We ran DFT (LDA) on Y3LiNa2S6 (space group C2/m, monoclinic) (remark: doubtful) and found that its average electron effective mass is 0.47 m_0. When La4PSe3 (space group Pm-3m, cubic) is calculated with DFT-PBEsol, the S-wave velocity of the polycrystalline material is 2.553 km s⁻¹ and the elastic Debye temperature θ_D is 282.1 K. We ran rSCAN on Ni2LaSi2 (space group I4/mmm, tetragonal) and found that its DOS within ~0.2 eV of E_F is 0.736 states/eV per atom. When cubic ZnSe (-2.4% strain applied along the [001] axis) is calculated with DFT-PBEsol, the lowest zone-center optical phonon frequency (negative if imaginary) is 211.5 cm-1, the lattice thermal conductivity at room temperature, averaged over x, y and z is 20.33 W/(m·K), the κ_L perpendicular to c at room temperature is 20.51 W/(m·K) and the mean phonon thermal conductivity κ_ph at room temperature, excluding phonon-isotope scattering is 21.42 W/(m·K). Experiment gives unstrained ZnSe (F-43m) a thermal conductivity of 18 W/(m K) (polycrystal, CVD) and a thermal conductivity of 0.19 W/(cm K) (298 K). When hexagonal Ni3N is calculated with DFT-PBEsol, the ΔH_f is -0.05 eV/atom. We ran DFT-PBEsol on ZnCd2Se3 (space group I-4m2, tetragonal) and found that its average volume per atom is 26.2 A^3/atom. When CaF2-type Al2Pt is calculated with DFT-r2SCAN, the DOS within ~0.2 eV of E_F is 0.375 states/eV per atom, the Fermi-surface average of v_F is 10.36 10⁵ m/s, the intraband plasma frequency ω_p (isotropic average) is 8.152 eV and the mean ρ_0 × λ over crystal directions is 8.218 10⁻¹⁶ Ω m². When Al2PN (space group P-4m2, tetragonal) is calculated with PET-OMAD-S (machine-learned potential), the average volume per atom is 14.8 A^3/atom.